Calculated properties

Crystal	System	Method	Remark	O K-edge absorption threshold (taken at a cross-section of 0.25 Mb) [eV]	Center of mass of the O K-edge XAS spectrum between 528 and 548 eV [eV]	Location of the 1st of 3 maxima in the O K-edge absorption cross-section [eV]	O K-edge photoabsorption peak location (no. 2 of 3) [eV]	Position of the 3rd of 3 oxygen K-edge X-ray absorption peaks [eV]
amorphous InGaZnO_x (In/Ga/Zn molar ratio 1/1/4)	O atom (neighbours Zn at 2.05 Å (which has 4 O), In at 2.06 Å (5 O), In at 2.12 Å (6 O), In at 2.16 Å (6 O)), sample 4, generated by quenching, no defect introduced, smeared by 1 eV, energy axis anchored to the peak position measured for ZnO	r²SCAN with a full core hole	such values missed their lab check; a learned potential made the glass	532.11	538.62	533.8	537.5	541.8